Calculated properties

According to PBE+U, cubic BiNi6PO12 [F-43m, No. 216] has a largest spin moment on one atom of 1.670 μB.

At the DFT (r2SCAN) level, trigonal Cu3Fe2VO6 [P-3m1, No. 164] shows a largest spin moment on one atom of 4.120 μB.

According to DFT (PBE), monoclinic MnZnS2 [Cm, No. 8] (biaxially strained by +1.5% in the (001) plane) has a largest spin moment on one atom of 4.173 μB.

At the PBE+U level, monoclinic Ba5V3Cr2O15 [Cm, No. 8] shows a largest spin moment on one atom of 2.860 μB.

At the LAK level, rhombohedral Mn2ZrTiO6 [R3, No. 146] shows a largest spin moment on one atom of 4.367 μB.

According to PBE+U, orthorhombic Ga2CrO5 [Cmcm, No. 63] has a largest spin moment on one atom of 2.130 μB.

According to hybrid DFT (HSE06), AuVO2 [R-3m] has a largest spin moment on one atom of 0.827 μB.

According to LAK, trigonal MnWSb2 [P-3m1, No. 164] (at p = 3 GPa) has a largest spin moment on one atom of 3.562 μB.

At the DFT (r2SCAN) level, hexagonal Na2VGe3O9 [P63/m, No. 176] shows a largest spin moment on one atom of 0.990 μB.

At the DFT (PBE) level, monoclinic Mo6Fe7Co4C5 [C2/m, No. 12] shows a largest spin moment on one atom of 2.220 μB.

At the DFT (PBEsol) level, MgMnTe2 [Cm] shows a largest spin moment on one atom of 4.129 μB.

According to DFT (PBE), trigonal CdMn3Se4 [P3m1, No. 156] (biaxially strained by +0.8% in the (0001) plane) has a largest spin moment on one atom of 4.292 μB, an energy relative to the unstrained cell of 0.766 meV/atom and a mean in-plane stress, positive in tension of 0.599 GPa.

According to DFT (PBEsol), orthorhombic BaFe2P2I2 [Immm, No. 71] (alternating spin-up and spin-down (100) planes) has a largest spin moment on one atom of 1.844 μB and an energy relative to the ferromagnetic start of 15.37 meV per Fe atom.

At the DFT (PBEsol) level, MnSiN2 [Pna21] (+3.6% biaxial strain in the (001) plane, other dimensions held) shows a largest spin moment on one atom of 3.680 μB and a mean in-plane stress, positive in tension of 12.90 GPa.

According to DFT (PBEsol), monoclinic CoCu3Al5 [P2/m, No. 10] (at p = 2 GPa) (remark: doubtful) has a largest spin moment on one atom of 0.472 μB.

According to DFT (r2SCAN), cubic barium nickel tungstate [Fm-3m, No. 225] has a largest spin moment on one atom of 1.664 μB. Experimentally, it has an ordered moment of 2.3 μB (perovskite, for Ni, neutron diffraction).

At the DFT (PBEsol) level, tetragonal NaLaMn2O6 [P4/mmm, No. 123] ([110] axis strained uniaxially by -1.6%) (remark: not the ground state) shows a largest spin moment on one atom of 2.620 μB, an energy relative to the unstrained cell of 2.483 meV/atom and a uniaxial stress, positive in tension of -4.434 GPa.

According to DFT (PBE), orthorhombic La2Ni5Si4 [Fmmm, No. 69] has a largest spin moment on one atom of 0.000 μB.

At the PBE+U level, tetragonal K2NiO2 [I4/mmm, No. 139] shows a largest spin moment on one atom of 1.593 μB.

At the LAK level, hexagonal TiReS2Se2 [P-6m2, No. 187] (biaxially strained by -1.5% in the (0001) plane) (remark: doubtful) shows a largest spin moment on one atom of 0.818 μB.

At the DFT (PBE) level, monoclinic FeNi5O6 [C2/m, No. 12] (biaxially strained by -1% in the (001) plane) (remark: not the ground state) shows a largest spin moment on one atom of 3.575 μB and a mean in-plane stress, positive in tension of -2.187 GPa.

At the DFT (PBE) level, rhombohedral Mn2PBr [R-3m, No. 166] (in the Mn2PCl lattice) shows a largest spin moment on one atom of 3.652 μB.

According to AM05+U, MnIn2O4 [Fd-3m] (-1.5% biaxial strain in the (001) plane) has a largest spin moment on one atom of 4.584 μB.

According to LDA (VWN), Mo3ReS8 [P-6m2] (remark: doubtful) has a largest spin moment on one atom of 0.000 μB.